Relaxed structures from a DFT study of these cases:
- a 2-atom Zn cluster on bare TiN(100)
- a single Zn adatom on bare TiN(100)
- a 3-atom Zn cluster on bare TiN(100)
- a 4-atom Zn cluster on bare TiN(100)
- a 5-atom Zn cluster on bare TiN(100)
- a 6-atom Zn cluster on bare TiN(100)

They can include metastable forms and reference structures, such as a clean host or a free molecule. Learned potentials proposed many of the starting structures, and made any amorphous part.

A slab (N52Ti52Zn), relaxed in r2SCAN+rVV10 with the first 52 atoms held:
105
Lattice="10.77 0 0 0 10.77 0 0 0 24.9" pbc="T T F"
N 0 0 2
Ti 2.071 0.414 2
N 4.142 0.828 2
Ti 6.214 1.243 2
N 8.285 1.657 2
Ti 10.356 2.071 2
N 1.657 2.485 2
Ti 3.728 2.9 2
N 5.799 3.314 2
Ti 7.87 3.728 2
N 9.942 4.142 2
Ti 1.243 4.556 2
N 3.314 4.971 2
Ti 5.385 5.385 2
N 7.456 5.799 2
Ti 9.527 6.214 2
N 0.828 6.628 2
Ti 2.9 7.042 2
N 4.971 7.456 2
Ti 7.042 7.87 2
N 9.113 8.285 2
Ti 0.414 8.699 2
N 2.485 9.113 2
Ti 4.556 9.527 2
N 6.628 9.942 2
Ti 8.699 10.356 2
Ti 0 0 4.112
N 2.071 0.414 4.112
Ti 4.142 0.828 4.112
N 6.214 1.243 4.112
Ti 8.285 1.657 4.112
N 10.356 2.071 4.112
Ti 1.657 2.485 4.112
N 3.728 2.9 4.112
Ti 5.799 3.314 4.112
N 7.87 3.728 4.112
Ti 9.942 4.142 4.112
N 1.243 4.556 4.112
Ti 3.314 4.971 4.112
N 5.385 5.385 4.112
Ti 7.456 5.799 4.112
N 9.527 6.214 4.112
Ti 0.828 6.628 4.112
N 2.9 7.042 4.112
Ti 4.971 7.456 4.112
N 7.042 7.87 4.112
Ti 9.113 8.285 4.112
N 0.414 8.699 4.112
Ti 2.485 9.113 4.112
N 4.556 9.527 4.112
Ti 6.628 9.942 4.112
N 8.699 10.356 4.112
N 0 0 6.241
Ti 2.071 0.417 6.228
N 4.142 0.828 6.242
Ti 6.213 1.242 6.226
N 8.285 1.656 6.24
Ti 10.358 2.071 6.229
N 1.656 2.484 6.245
Ti 3.724 2.903 6.236
N 5.8 3.314 6.242
Ti 7.87 3.728 6.226
N 9.941 4.143 6.242
Ti 1.247 4.553 6.236
N 3.315 4.972 6.245
Ti 5.383 5.385 6.229
N 7.456 5.8 6.24
Ti 9.528 6.215 6.226
N 0.829 6.628 6.242
Ti 2.9 7.039 6.227
N 4.971 7.456 6.241
Ti 7.042 7.871 6.228
N 9.113 8.285 6.24
Ti 0.415 8.7 6.227
N 2.485 9.113 6.239
Ti 4.556 9.526 6.227
N 6.627 9.941 6.24
Ti 8.699 10.355 6.228
Ti 10.769 -0.001 8.239
Ti 4.14 0.827 8.239
Ti 8.284 1.657 8.237
Ti 5.8 3.316 8.239
Ti 9.941 4.141 8.24
Ti 7.457 5.799 8.237
Ti 0.831 6.63 8.239
Ti 4.972 7.457 8.239
Ti 9.114 8.285 8.237
Ti 2.485 9.113 8.237
Ti 6.628 9.941 8.237
Ti 1.651 2.477 8.259
Ti 3.32 4.979 8.258
N 2.071 0.41 8.389
N 6.214 1.242 8.39
N 10.352 2.069 8.389
N 3.741 2.891 8.377
N 7.87 3.728 8.39
N 1.23 4.565 8.377
N 5.389 5.387 8.389
N 9.527 6.214 8.39
N 2.9 7.046 8.389
N 7.043 7.871 8.391
N 0.414 8.699 8.391
N 4.557 9.527 8.391
N 8.698 10.355 8.392
Zn 2.477 3.714 10.882

A slab (N52Ti52Zn), relaxed in r2SCAN+rVV10 with the first 52 atoms held:
105
Lattice="10.77 0 0 0 10.77 0 0 0 24.9" pbc="T T F"
N 0 0 2
Ti 2.071 0.414 2
N 4.142 0.828 2
Ti 6.214 1.243 2
N 8.285 1.657 2
Ti 10.356 2.071 2
N 1.657 2.485 2
Ti 3.728 2.9 2
N 5.799 3.314 2
Ti 7.87 3.728 2
N 9.942 4.142 2
Ti 1.243 4.556 2
N 3.314 4.971 2
Ti 5.385 5.385 2
N 7.456 5.799 2
Ti 9.527 6.214 2
N 0.828 6.628 2
Ti 2.9 7.042 2
N 4.971 7.456 2
Ti 7.042 7.87 2
N 9.113 8.285 2
Ti 0.414 8.699 2
N 2.485 9.113 2
Ti 4.556 9.527 2
N 6.628 9.942 2
Ti 8.699 10.356 2
Ti 0 0 4.112
N 2.071 0.414 4.112
Ti 4.142 0.828 4.112
N 6.214 1.243 4.112
Ti 8.285 1.657 4.112
N 10.356 2.071 4.112
Ti 1.657 2.485 4.112
N 3.728 2.9 4.112
Ti 5.799 3.314 4.112
N 7.87 3.728 4.112
Ti 9.942 4.142 4.112
N 1.243 4.556 4.112
Ti 3.314 4.971 4.112
N 5.385 5.385 4.112
Ti 7.456 5.799 4.112
N 9.527 6.214 4.112
Ti 0.828 6.628 4.112
N 2.9 7.042 4.112
Ti 4.971 7.456 4.112
N 7.042 7.87 4.112
Ti 9.113 8.285 4.112
N 0.414 8.699 4.112
Ti 2.485 9.113 4.112
N 4.556 9.527 4.112
Ti 6.628 9.942 4.112
N 8.699 10.356 4.112
N 0 -0.001 6.243
Ti 2.07 0.414 6.227
N 4.143 0.829 6.241
Ti 6.218 1.243 6.231
N 8.283 1.657 6.242
Ti 10.349 2.07 6.239
N 1.657 2.485 6.242
Ti 3.731 2.9 6.227
N 5.8 3.314 6.241
Ti 7.871 3.724 6.231
N 9.941 4.143 6.243
Ti 1.243 4.556 6.227
N 3.314 4.971 6.24
Ti 5.385 5.385 6.228
N 7.456 5.799 6.24
Ti 9.527 6.211 6.227
N 0.828 6.627 6.241
Ti 2.9 7.043 6.228
N 4.971 7.457 6.24
Ti 7.041 7.872 6.226
N 9.112 8.284 6.24
Ti 0.413 8.699 6.228
N 2.485 9.113 6.241
Ti 4.557 9.528 6.228
N 6.628 9.942 6.241
Ti 8.698 10.36 6.231
Ti 4.142 0.828 8.237
Ti 1.66 2.485 8.239
Ti 5.799 3.315 8.239
Ti 9.941 4.146 8.242
Ti 3.314 4.971 8.237
Ti 7.457 5.799 8.236
Ti 0.829 6.628 8.237
Ti 4.971 7.456 8.237
Ti 9.113 8.285 8.236
Ti 2.486 9.113 8.237
Ti 6.627 9.941 8.239
Ti 0.001 10.765 8.242
Ti 8.277 1.656 8.264
N 2.073 0.413 8.39
N 6.209 1.242 8.39
N 10.37 2.074 8.382
N 3.728 2.9 8.391
N 7.865 3.737 8.383
N 1.244 4.558 8.391
N 5.384 5.386 8.391
N 9.527 6.214 8.391
N 2.9 7.042 8.392
N 7.041 7.87 8.39
N 0.414 8.698 8.392
N 4.556 9.527 8.392
N 8.697 10.345 8.383
Zn 9.321 1.836 10.947

A slab (N52Ti52Zn), relaxed in RPBE with the first 52 atoms held:
105
Lattice="10.77 0 0 0 10.77 0 0 0 24.9" pbc="T T F"
N 0 0 2
Ti 2.071 0.414 2
N 4.142 0.828 2
Ti 6.214 1.243 2
N 8.285 1.657 2
Ti 10.356 2.071 2
N 1.657 2.485 2
Ti 3.728 2.9 2
N 5.799 3.314 2
Ti 7.87 3.728 2
N 9.942 4.142 2
Ti 1.243 4.556 2
N 3.314 4.971 2
Ti 5.385 5.385 2
N 7.456 5.799 2
Ti 9.527 6.214 2
N 0.828 6.628 2
Ti 2.9 7.042 2
N 4.971 7.456 2
Ti 7.042 7.87 2
N 9.113 8.285 2
Ti 0.414 8.699 2
N 2.485 9.113 2
Ti 4.556 9.527 2
N 6.628 9.942 2
Ti 8.699 10.356 2
Ti 0 0 4.112
N 2.071 0.414 4.112
Ti 4.142 0.828 4.112
N 6.214 1.243 4.112
Ti 8.285 1.657 4.112
N 10.356 2.071 4.112
Ti 1.657 2.485 4.112
N 3.728 2.9 4.112
Ti 5.799 3.314 4.112
N 7.87 3.728 4.112
Ti 9.942 4.142 4.112
N 1.243 4.556 4.112
Ti 3.314 4.971 4.112
N 5.385 5.385 4.112
Ti 7.456 5.799 4.112
N 9.527 6.214 4.112
Ti 0.828 6.628 4.112
N 2.9 7.042 4.112
Ti 4.971 7.456 4.112
N 7.042 7.87 4.112
Ti 9.113 8.285 4.112
N 0.414 8.699 4.112
Ti 2.485 9.113 4.112
N 4.556 9.527 4.112
Ti 6.628 9.942 4.112
N 8.699 10.356 4.112
N 0 0 6.28
Ti 2.071 0.416 6.276
N 4.142 0.828 6.28
Ti 6.213 1.243 6.273
N 8.285 1.657 6.28
Ti 10.358 2.072 6.277
N 1.657 2.485 6.284
Ti 3.727 2.9 6.28
N 5.799 3.314 6.279
Ti 7.87 3.728 6.274
N 9.942 4.142 6.279
Ti 1.244 4.555 6.281
N 3.314 4.971 6.284
Ti 5.383 5.384 6.277
N 7.456 5.799 6.28
Ti 9.528 6.214 6.273
N 0.829 6.628 6.279
Ti 2.9 7.04 6.276
N 4.971 7.456 6.28
Ti 7.041 7.87 6.275
N 9.113 8.285 6.279
Ti 0.415 8.7 6.275
N 2.485 9.113 6.28
Ti 4.556 9.527 6.274
N 6.628 9.941 6.279
Ti 8.699 10.356 6.275
Ti 0 -0.001 8.306
Ti 4.143 0.827 8.304
Ti 8.285 1.657 8.305
Ti 1.656 2.485 8.315
Ti 5.801 3.313 8.304
Ti 9.94 4.143 8.304
Ti 3.314 4.971 8.314
Ti 7.456 5.799 8.305
Ti 0.828 6.629 8.304
Ti 4.971 7.457 8.306
Ti 9.113 8.285 8.304
Ti 2.486 9.113 8.305
Ti 6.628 9.942 8.304
N 2.071 0.413 8.483
N 6.214 1.242 8.482
N 10.355 2.071 8.483
N 3.733 2.897 8.478
N 7.87 3.728 8.482
N 1.238 4.56 8.478
N 5.386 5.385 8.484
N 9.526 6.214 8.482
N 2.899 7.043 8.484
N 7.042 7.871 8.482
N 0.414 8.699 8.483
N 4.557 9.527 8.482
N 8.699 10.355 8.483
Zn 2.424 3.639 11.703

A slab (N52Ti52Zn), relaxed in PBEsol with the first 52 atoms held:
105
Lattice="10.77 0 0 0 10.77 0 0 0 24.9" pbc="T T F"
N 0 0 2
Ti 2.071 0.414 2
N 4.142 0.828 2
Ti 6.214 1.243 2
N 8.285 1.657 2
Ti 10.356 2.071 2
N 1.657 2.485 2
Ti 3.728 2.9 2
N 5.799 3.314 2
Ti 7.87 3.728 2
N 9.942 4.142 2
Ti 1.243 4.556 2
N 3.314 4.971 2
Ti 5.385 5.385 2
N 7.456 5.799 2
Ti 9.527 6.214 2
N 0.828 6.628 2
Ti 2.9 7.042 2
N 4.971 7.456 2
Ti 7.042 7.87 2
N 9.113 8.285 2
Ti 0.414 8.699 2
N 2.485 9.113 2
Ti 4.556 9.527 2
N 6.628 9.942 2
Ti 8.699 10.356 2
Ti 0 0 4.112
N 2.071 0.414 4.112
Ti 4.142 0.828 4.112
N 6.214 1.243 4.112
Ti 8.285 1.657 4.112
N 10.356 2.071 4.112
Ti 1.657 2.485 4.112
N 3.728 2.9 4.112
Ti 5.799 3.314 4.112
N 7.87 3.728 4.112
Ti 9.942 4.142 4.112
N 1.243 4.556 4.112
Ti 3.314 4.971 4.112
N 5.385 5.385 4.112
Ti 7.456 5.799 4.112
N 9.527 6.214 4.112
Ti 0.828 6.628 4.112
N 2.9 7.042 4.112
Ti 4.971 7.456 4.112
N 7.042 7.87 4.112
Ti 9.113 8.285 4.112
N 0.414 8.699 4.112
Ti 2.485 9.113 4.112
N 4.556 9.527 4.112
Ti 6.628 9.942 4.112
N 8.699 10.356 4.112
N 0 0 6.221
Ti 2.071 0.418 6.207
N 4.142 0.828 6.221
Ti 6.213 1.241 6.205
N 8.285 1.657 6.22
Ti 10.358 2.072 6.209
N 1.656 2.484 6.225
Ti 3.723 2.903 6.215
N 5.799 3.314 6.222
Ti 7.87 3.728 6.205
N 9.941 4.143 6.222
Ti 1.247 4.553 6.215
N 3.315 4.972 6.225
Ti 5.383 5.385 6.209
N 7.456 5.8 6.22
Ti 9.528 6.215 6.205
N 0.829 6.628 6.221
Ti 2.9 7.038 6.207
N 4.971 7.456 6.221
Ti 7.041 7.871 6.207
N 9.113 8.285 6.22
Ti 0.415 8.701 6.206
N 2.485 9.113 6.219
Ti 4.556 9.526 6.206
N 6.627 9.941 6.22
Ti 8.699 10.355 6.208
Ti 10.769 0 8.202
Ti 4.141 0.826 8.202
Ti 8.284 1.657 8.2
Ti 1.651 2.477 8.222
Ti 5.8 3.316 8.202
Ti 9.941 4.141 8.202
Ti 3.32 4.979 8.221
Ti 7.456 5.799 8.2
Ti 0.831 6.63 8.202
Ti 4.972 7.457 8.201
Ti 9.113 8.285 8.2
Ti 2.485 9.113 8.199
Ti 6.628 9.941 8.2
N 3.743 2.89 8.346
N 1.228 4.566 8.346
N 2.071 0.41 8.358
N 6.215 1.242 8.358
N 10.352 2.069 8.358
N 7.87 3.728 8.358
N 5.389 5.387 8.358
N 9.526 6.215 8.358
N 2.9 7.046 8.358
N 7.043 7.871 8.36
N 0.414 8.699 8.359
N 4.557 9.527 8.359
N 8.698 10.356 8.36
Zn 2.477 3.715 10.831

A slab (N52Ti52Zn2), relaxed in r2SCAN+rVV10 with the first 52 atoms held:
106
Lattice="10.77 0 0 0 10.77 0 0 0 24.9" pbc="T T F"
N 0 0 2
Ti 2.071 0.414 2
N 4.142 0.828 2
Ti 6.214 1.243 2
N 8.285 1.657 2
Ti 10.356 2.071 2
N 1.657 2.485 2
Ti 3.728 2.9 2
N 5.799 3.314 2
Ti 7.87 3.728 2
N 9.942 4.142 2
Ti 1.243 4.556 2
N 3.314 4.971 2
Ti 5.385 5.385 2
N 7.456 5.799 2
Ti 9.527 6.214 2
N 0.828 6.628 2
Ti 2.9 7.042 2
N 4.971 7.456 2
Ti 7.042 7.87 2
N 9.113 8.285 2
Ti 0.414 8.699 2
N 2.485 9.113 2
Ti 4.556 9.527 2
N 6.628 9.942 2
Ti 8.699 10.356 2
Ti 0 0 4.112
N 2.071 0.414 4.112
Ti 4.142 0.828 4.112
N 6.214 1.243 4.112
Ti 8.285 1.657 4.112
N 10.356 2.071 4.112
Ti 1.657 2.485 4.112
N 3.728 2.9 4.112
Ti 5.799 3.314 4.112
N 7.87 3.728 4.112
Ti 9.942 4.142 4.112
N 1.243 4.556 4.112
Ti 3.314 4.971 4.112
N 5.385 5.385 4.112
Ti 7.456 5.799 4.112
N 9.527 6.214 4.112
Ti 0.828 6.628 4.112
N 2.9 7.042 4.112
Ti 4.971 7.456 4.112
N 7.042 7.87 4.112
Ti 9.113 8.285 4.112
N 0.414 8.699 4.112
Ti 2.485 9.113 4.112
N 4.556 9.527 4.112
Ti 6.628 9.942 4.112
N 8.699 10.356 4.112
Ti 2.073 0.412 6.227
N 4.142 0.828 6.24
Ti 6.212 1.245 6.227
N 8.284 1.658 6.239
Ti 10.356 2.073 6.223
N 1.657 2.487 6.239
Ti 3.728 2.901 6.227
N 5.799 3.315 6.243
Ti 7.87 3.735 6.231
Ti 1.238 4.563 6.229
N 3.315 4.972 6.242
Ti 5.394 5.387 6.23
N 7.457 5.8 6.25
Ti 2.891 7.04 6.23
N 4.97 7.455 6.242
Ti 7.046 7.864 6.229
Ti 0.415 8.692 6.231
N 2.486 9.112 6.243
Ti 4.556 9.526 6.228
N 6.628 9.94 6.239
Ti 8.699 10.354 6.223
N 0 10.769 6.239
N 9.941 4.142 6.251
Ti 9.527 6.213 6.253
N 0.827 6.627 6.25
N 9.113 8.285 6.252
Ti 0.002 0 8.235
Ti 4.142 0.828 8.236
Ti 8.282 1.657 8.235
Ti 1.659 2.486 8.235
Ti 5.8 3.314 8.242
Ti 3.315 4.971 8.239
Ti 4.969 7.456 8.239
Ti 2.485 9.113 8.242
Ti 6.626 9.941 8.235
Ti 9.944 4.127 8.253
Ti 7.451 5.799 8.288
Ti 0.834 6.628 8.288
Ti 9.111 8.299 8.253
N 2.072 0.414 8.39
N 6.213 1.243 8.39
N 10.356 2.07 8.392
N 3.728 2.898 8.391
N 7.869 3.712 8.379
N 1.25 4.542 8.376
N 5.375 5.383 8.382
N 9.527 6.213 8.381
N 2.909 7.044 8.383
N 7.035 7.885 8.377
N 0.416 8.715 8.379
N 4.557 9.529 8.391
N 8.699 10.357 8.392
Zn 8.261 5.935 10.949
Zn 10.766 6.448 10.938

A slab (N52Ti52Zn2), relaxed in r2SCAN+rVV10 with the first 52 atoms held:
106
Lattice="10.77 0 0 0 10.77 0 0 0 24.9" pbc="T T F"
N 0 0 2
Ti 2.071 0.414 2
N 4.142 0.828 2
Ti 6.214 1.243 2
N 8.285 1.657 2
Ti 10.356 2.071 2
N 1.657 2.485 2
Ti 3.728 2.9 2
N 5.799 3.314 2
Ti 7.87 3.728 2
N 9.942 4.142 2
Ti 1.243 4.556 2
N 3.314 4.971 2
Ti 5.385 5.385 2
N 7.456 5.799 2
Ti 9.527 6.214 2
N 0.828 6.628 2
Ti 2.9 7.042 2
N 4.971 7.456 2
Ti 7.042 7.87 2
N 9.113 8.285 2
Ti 0.414 8.699 2
N 2.485 9.113 2
Ti 4.556 9.527 2
N 6.628 9.942 2
Ti 8.699 10.356 2
Ti 0 0 4.112
N 2.071 0.414 4.112
Ti 4.142 0.828 4.112
N 6.214 1.243 4.112
Ti 8.285 1.657 4.112
N 10.356 2.071 4.112
Ti 1.657 2.485 4.112
N 3.728 2.9 4.112
Ti 5.799 3.314 4.112
N 7.87 3.728 4.112
Ti 9.942 4.142 4.112
N 1.243 4.556 4.112
Ti 3.314 4.971 4.112
N 5.385 5.385 4.112
Ti 7.456 5.799 4.112
N 9.527 6.214 4.112
Ti 0.828 6.628 4.112
N 2.9 7.042 4.112
Ti 4.971 7.456 4.112
N 7.042 7.87 4.112
Ti 9.113 8.285 4.112
N 0.414 8.699 4.112
Ti 2.485 9.113 4.112
N 4.556 9.527 4.112
Ti 6.628 9.942 4.112
N 8.699 10.356 4.112
Ti 2.073 0.411 6.223
N 4.145 0.828 6.237
Ti 6.215 1.241 6.227
N 8.285 1.655 6.24
Ti 10.354 2.072 6.223
N 1.658 2.488 6.241
Ti 3.731 2.902 6.221
N 5.8 3.316 6.239
Ti 7.868 3.727 6.228
N 9.94 4.142 6.237
Ti 1.243 4.566 6.228
Ti 5.381 5.393 6.229
N 7.454 5.799 6.243
Ti 9.524 6.216 6.225
N 0.828 6.628 6.241
Ti 7.035 7.869 6.23
N 2.486 9.115 6.24
Ti 4.559 9.517 6.23
N 6.63 9.94 6.244
Ti 8.703 10.351 6.229
N 0.002 0 6.253
N 3.314 4.971 6.255
Ti 2.906 7.05 6.251
N 4.971 7.455 6.262
N 9.111 8.283 6.263
Ti 0.417 8.69 6.258
Ti 4.15 0.838 8.233
Ti 8.282 1.655 8.237
Ti 1.659 2.489 8.238
Ti 5.802 3.315 8.236
Ti 9.935 4.134 8.235
Ti 7.454 5.796 8.242
Ti 6.629 9.941 8.244
Ti 0 0.022 8.259
Ti 3.321 4.956 8.264
Ti 0.812 6.588 8.265
N 2.88 7.027 8.329
Ti 4.975 7.455 8.323
Ti 9.105 8.276 8.285
Ti 2.51 9.152 8.261
N 2.079 0.426 8.38
N 6.218 1.244 8.387
N 10.355 2.07 8.389
N 3.731 2.901 8.387
N 7.868 3.725 8.388
N 1.238 4.55 8.389
N 5.391 5.373 8.368
N 9.516 6.195 8.362
N 7.045 7.87 8.402
N 0.422 8.716 8.358
N 4.565 9.549 8.362
N 8.698 10.361 8.381
Zn 0.655 8.276 10.527
Zn 3.179 7.461 10.559

A slab (N52Ti52Zn2), relaxed in RPBE with the first 52 atoms held:
106
Lattice="10.77 0 0 0 10.77 0 0 0 24.9" pbc="T T F"
N 0 0 2
Ti 2.071 0.414 2
N 4.142 0.828 2
Ti 6.214 1.243 2
N 8.285 1.657 2
Ti 10.356 2.071 2
N 1.657 2.485 2
Ti 3.728 2.9 2
N 5.799 3.314 2
Ti 7.87 3.728 2
N 9.942 4.142 2
Ti 1.243 4.556 2
N 3.314 4.971 2
Ti 5.385 5.385 2
N 7.456 5.799 2
Ti 9.527 6.214 2
N 0.828 6.628 2
Ti 2.9 7.042 2
N 4.971 7.456 2
Ti 7.042 7.87 2
N 9.113 8.285 2
Ti 0.414 8.699 2
N 2.485 9.113 2
Ti 4.556 9.527 2
N 6.628 9.942 2
Ti 8.699 10.356 2
Ti 0 0 4.112
N 2.071 0.414 4.112
Ti 4.142 0.828 4.112
N 6.214 1.243 4.112
Ti 8.285 1.657 4.112
N 10.356 2.071 4.112
Ti 1.657 2.485 4.112
N 3.728 2.9 4.112
Ti 5.799 3.314 4.112
N 7.87 3.728 4.112
Ti 9.942 4.142 4.112
N 1.243 4.556 4.112
Ti 3.314 4.971 4.112
N 5.385 5.385 4.112
Ti 7.456 5.799 4.112
N 9.527 6.214 4.112
Ti 0.828 6.628 4.112
N 2.9 7.042 4.112
Ti 4.971 7.456 4.112
N 7.042 7.87 4.112
Ti 9.113 8.285 4.112
N 0.414 8.699 4.112
Ti 2.485 9.113 4.112
N 4.556 9.527 4.112
Ti 6.628 9.942 4.112
N 8.699 10.356 4.112
N 0 -0.001 6.278
Ti 2.071 0.413 6.272
N 4.143 0.828 6.278
Ti 6.214 1.242 6.273
N 8.285 1.657 6.279
Ti 10.355 2.073 6.274
N 1.657 2.486 6.278
Ti 3.728 2.9 6.273
N 5.799 3.315 6.278
Ti 7.87 3.729 6.274
N 9.941 4.143 6.281
Ti 1.242 4.561 6.276
N 3.314 4.971 6.284
Ti 5.383 5.389 6.276
N 7.457 5.8 6.28
Ti 9.531 6.215 6.279
N 0.829 6.628 6.291
Ti 2.899 7.042 6.282
N 4.97 7.456 6.292
Ti 7.038 7.869 6.277
N 9.113 8.284 6.28
Ti 0.416 8.694 6.276
N 2.485 9.113 6.282
Ti 4.558 9.524 6.277
N 6.628 9.941 6.281
Ti 8.699 10.354 6.275
Ti -0.001 0 8.303
Ti 4.143 0.829 8.302
Ti 8.285 1.657 8.305
Ti 1.656 2.484 8.303
Ti 5.8 3.314 8.303
Ti 9.941 4.143 8.308
Ti 3.314 4.966 8.31
Ti 7.457 5.799 8.306
Ti 0.832 6.627 8.344
Ti 4.971 7.455 8.342
Ti 9.112 8.284 8.307
Ti 2.484 9.12 8.308
Ti 6.628 9.942 8.308
N 2.071 0.416 8.482
N 6.214 1.243 8.481
N 10.355 2.071 8.481
N 3.729 2.898 8.482
N 7.87 3.727 8.483
N 1.243 4.547 8.475
N 5.387 5.377 8.475
N 9.519 6.212 8.475
N 2.899 7.042 8.467
N 7.048 7.872 8.476
N 0.412 8.708 8.472
N 4.557 9.537 8.474
N 8.699 10.357 8.483
Zn 1.452 6.699 11.381
Zn 4.329 7.298 11.417

A slab (N52Ti52Zn2), relaxed in PBEsol with the first 52 atoms held:
106
Lattice="10.77 0 0 0 10.77 0 0 0 24.9" pbc="T T F"
N 0 0 2
Ti 2.071 0.414 2
N 4.142 0.828 2
Ti 6.214 1.243 2
N 8.285 1.657 2
Ti 10.356 2.071 2
N 1.657 2.485 2
Ti 3.728 2.9 2
N 5.799 3.314 2
Ti 7.87 3.728 2
N 9.942 4.142 2
Ti 1.243 4.556 2
N 3.314 4.971 2
Ti 5.385 5.385 2
N 7.456 5.799 2
Ti 9.527 6.214 2
N 0.828 6.628 2
Ti 2.9 7.042 2
N 4.971 7.456 2
Ti 7.042 7.87 2
N 9.113 8.285 2
Ti 0.414 8.699 2
N 2.485 9.113 2
Ti 4.556 9.527 2
N 6.628 9.942 2
Ti 8.699 10.356 2
Ti 0 0 4.112
N 2.071 0.414 4.112
Ti 4.142 0.828 4.112
N 6.214 1.243 4.112
Ti 8.285 1.657 4.112
N 10.356 2.071 4.112
Ti 1.657 2.485 4.112
N 3.728 2.9 4.112
Ti 5.799 3.314 4.112
N 7.87 3.728 4.112
Ti 9.942 4.142 4.112
N 1.243 4.556 4.112
Ti 3.314 4.971 4.112
N 5.385 5.385 4.112
Ti 7.456 5.799 4.112
N 9.527 6.214 4.112
Ti 0.828 6.628 4.112
N 2.9 7.042 4.112
Ti 4.971 7.456 4.112
N 7.042 7.87 4.112
Ti 9.113 8.285 4.112
N 0.414 8.699 4.112
Ti 2.485 9.113 4.112
N 4.556 9.527 4.112
Ti 6.628 9.942 4.112
N 8.699 10.356 4.112
N 0.001 0.001 6.232
Ti 2.073 0.411 6.203
N 4.145 0.828 6.218
Ti 6.215 1.241 6.205
N 8.285 1.655 6.219
Ti 10.354 2.073 6.202
N 1.658 2.487 6.221
Ti 3.732 2.901 6.2
N 5.8 3.316 6.219
Ti 7.868 3.727 6.206
N 9.94 4.143 6.218
Ti 1.243 4.565 6.206
N 3.314 4.97 6.233
Ti 5.381 5.393 6.21
N 7.454 5.799 6.223
Ti 9.524 6.217 6.207
N 0.829 6.627 6.22
Ti 2.906 7.05 6.23
N 4.971 7.455 6.239
Ti 7.035 7.869 6.209
N 9.111 8.283 6.24
Ti 0.417 8.69 6.235
N 2.486 9.116 6.221
Ti 4.559 9.517 6.211
N 6.63 9.94 6.224
Ti 8.702 10.351 6.209
Ti -0.001 0.022 8.218
Ti 4.15 0.837 8.197
Ti 8.282 1.654 8.2
Ti 1.659 2.488 8.2
Ti 5.802 3.315 8.199
Ti 9.934 4.135 8.199
Ti 3.321 4.953 8.223
Ti 7.454 5.796 8.206
Ti 0.812 6.589 8.223
Ti 9.104 8.277 8.241
Ti 2.507 9.152 8.22
Ti 6.628 9.942 8.207
N 5.39 5.374 8.346
N 9.516 6.196 8.341
N 2.878 7.023 8.307
Ti 4.977 7.456 8.271
N 0.422 8.72 8.335
N 4.564 9.549 8.34
N 2.078 0.427 8.352
N 6.218 1.244 8.355
N 10.355 2.07 8.357
N 3.731 2.9 8.355
N 7.868 3.725 8.355
N 1.238 4.548 8.357
N 7.045 7.87 8.369
N 8.697 10.361 8.354
Zn 3.202 7.499 10.515
Zn 0.654 8.227 10.496

A slab (N52Ti52Zn3), relaxed in r2SCAN+rVV10 with the first 52 atoms held:
107
Lattice="10.77 0 0 0 10.77 0 0 0 24.9" pbc="T T F"
N 0 0 2
Ti 2.071 0.414 2
N 4.142 0.828 2
Ti 6.214 1.243 2
N 8.285 1.657 2
Ti 10.356 2.071 2
N 1.657 2.485 2
Ti 3.728 2.9 2
N 5.799 3.314 2
Ti 7.87 3.728 2
N 9.942 4.142 2
Ti 1.243 4.556 2
N 3.314 4.971 2
Ti 5.385 5.385 2
N 7.456 5.799 2
Ti 9.527 6.214 2
N 0.828 6.628 2
Ti 2.9 7.042 2
N 4.971 7.456 2
Ti 7.042 7.87 2
N 9.113 8.285 2
Ti 0.414 8.699 2
N 2.485 9.113 2
Ti 4.556 9.527 2
N 6.628 9.942 2
Ti 8.699 10.356 2
Ti 0 0 4.112
N 2.071 0.414 4.112
Ti 4.142 0.828 4.112
N 6.214 1.243 4.112
Ti 8.285 1.657 4.112
N 10.356 2.071 4.112
Ti 1.657 2.485 4.112
N 3.728 2.9 4.112
Ti 5.799 3.314 4.112
N 7.87 3.728 4.112
Ti 9.942 4.142 4.112
N 1.243 4.556 4.112
Ti 3.314 4.971 4.112
N 5.385 5.385 4.112
Ti 7.456 5.799 4.112
N 9.527 6.214 4.112
Ti 0.828 6.628 4.112
N 2.9 7.042 4.112
Ti 4.971 7.456 4.112
N 7.042 7.87 4.112
Ti 9.113 8.285 4.112
N 0.414 8.699 4.112
Ti 2.485 9.113 4.112
N 4.556 9.527 4.112
Ti 6.628 9.942 4.112
N 8.699 10.356 4.112
Ti 2.065 0.422 6.232
N 4.141 0.83 6.24
Ti 6.215 1.249 6.226
N 8.285 1.659 6.245
Ti 3.722 2.901 6.222
N 9.942 4.142 6.245
Ti 1.236 4.549 6.233
N 3.314 4.971 6.241
Ti 5.394 5.382 6.23
Ti 9.525 6.204 6.23
N 0.831 6.629 6.238
Ti 2.903 7.042 6.223
N 4.972 7.454 6.24
Ti 7.042 7.863 6.224
N 9.114 8.284 6.241
Ti 0.418 8.703 6.222
N 2.486 9.116 6.238
Ti 4.555 9.526 6.225
N 6.627 9.94 6.241
Ti 8.701 10.361 6.226
N -0.001 0.003 6.257
Ti 10.355 2.084 6.263
N 1.655 2.486 6.261
N 5.8 3.315 6.257
Ti 7.884 3.732 6.264
N 7.458 5.798 6.262
Ti 4.148 0.823 8.238
Ti 3.311 4.978 8.239
Ti 0.836 6.64 8.234
Ti 4.967 7.456 8.238
Ti 9.115 8.285 8.237
Ti 2.489 9.117 8.235
Ti 6.625 9.933 8.239
Ti 8.26 1.625 8.274
N 10.342 2.057 8.339
Ti 1.688 2.481 8.295
Ti 5.775 3.316 8.27
N 7.865 3.708 8.335
Ti 9.969 4.181 8.3
Ti 7.445 5.822 8.296
Ti 0.006 10.753 8.27
N 2.08 0.406 8.372
N 6.197 1.229 8.364
N 3.73 2.901 8.4
N 1.256 4.581 8.365
N 5.376 5.393 8.372
N 9.542 6.234 8.366
N 2.904 7.046 8.386
N 7.041 7.87 8.394
N 0.418 8.702 8.39
N 4.555 9.527 8.387
N 8.695 10.338 8.366
Zn 10.558 2.459 10.511
Zn 8.149 3.968 10.486
Zn 8.339 1.547 11.18
